First-principles data

Within WC, MoGeO2 (R-3m) (-1% uniaxial strain along [11-20]) (remark: doubtful) is found to have a near-Fermi-level density of states (DOS, window half-width ≈ 0.2 eV) of 0.336 states/eV per atom. Ag1 B1 Hg2 S1 Se3 (Pmn2_1) was studied in r2SCAN, where its formation energy equals -0.23 eV atom⁻¹. Within PBEsol+DMFT, S3 Te1 V2 (P3m1) is found to have a largest local d moment surviving at long times in the paramagnet of 0.861 μ_B, a maximum instantaneous local moment of a d shell of 2.024 μ_B and a quasiparticle mass enhancement of 1.701. Within HSE06, Ir1 Mg1 Pt1 Sc1 (F-43m) is found to have a theoretical band gap of 0.00 eV. Al2 Au1 Cu1 Se4 (I-4) was studied in HSE06, where its a-axis length equals 5.760 angstrom, its c equals 11.13 angstrom, its D_calc equals 5.669 g/cc, its mean nearest-neighbor separation equals 2.435 angstrom, its smallest first-neighbour distance of gold equals 2.606 angstrom and its longest Au–neighbour distance in the first coordination sphere equals 2.606 angstrom. Mo1 Nb1 W8 (P-1) (-3% isotropic strain within the (001) plane) was studied in r2SCAN (remark: without LO-TO splitting), where its highest optical phonon frequency at Γ equals 286 cm⁻¹. Within HSE06, K2 O8 Pb1 Se2 (R-3m) is found to have a theoretical band gap of 5.32 eV. Within r2SCAN, BaSr2Zn (I4/mmm) is found to have a near-Fermi-level density of states (DOS, window half-width ≈ 0.4 eV) of 0.969 states/eV per atom, a maximum phonon frequency at Γ (simulation cell) of 107.9 cm⁻¹ and a ΔE_mix vs. P4/mmm Sr3Zn and P4/mmm Ba3Zn of -8.811 meV atom⁻¹.